Calculated properties

According to ωB97X-D3(BJ), the product complex of the gas-phase ligand exchange Nb((CH3)3CN)(N(CH3)2)3 + Al(CH3)2Cl → Nb((CH3)3CN)(N(CH3)2)2Cl + Al(N(CH3)2)(CH3)2 (singlet) has a Al-N distance (bond that the reaction forms) of 1.94 Å and a Al-N Mayer bond order (bond that the reaction forms) of 0.59.
At the ωB97X-D3(BJ) level, the reactant complex of the gas-phase ligand exchange Hf(N(CH3)2)3Cp + Al(CH3)3 → Hf(N(CH3)2)2(CH3)Cp + Al(N(CH3)2)(CH3)2 (singlet) shows a Al-N distance (bond that the reaction forms) of 2.03 Å and a Al-N Mayer bond order (bond that the reaction forms) of 0.48.
At the B3LYP-D4/C-PCM level, TS2 (aqueous Al–N cleavage by HF2⁻, Al(OH)F(H2O)-NHAl(OH)2(H2O) cluster model of AlN) (3 further explicit waters, etchant at 1 mol/L, a path on which the metal first binds the new group; at this point: Al-F forms) shows a Al-N distance (bond to the leaving group) of 1.954 Å, a magnitude of the imaginary frequency of 106 cm-1, a Al-F distance (forming bond) of 2.724 Å and an angle between the forming bond and the bond to the leaving group of 72 degrees.
According to ωB97X-D3(BJ), an intermediate of the gas-phase ligand exchange Hf(N(CH3)2)4 + Al(CH3)2Cl → Hf(N(CH3)2)3Cl + Al(N(CH3)2)(CH3)2 (singlet, with both the old and the new bonds) has a Al-N distance (bond that the reaction forms) of 1.93 Å and a Al-N Mayer bond order (bond that the reaction forms) of 0.59.
According to B3LYP-D4/C-PCM, TS1 (Al(OH)2(H2O)-NH2 + HCl, Al–N cleavage, AlN cluster model, aq.) (3 further explicit waters, etchant at 1 mol/L, its parts already together, a path on which the metal first binds the new group; at this point: Al-Cl forms and H transfer) has a Al-N distance (bond to the leaving group) of 1.936 Å, a magnitude of the imaginary frequency of 574 cm-1, a Al-Cl distance (forming bond) of 3.171 Å and an angle between the forming bond and the bond to the leaving group of 75 degrees.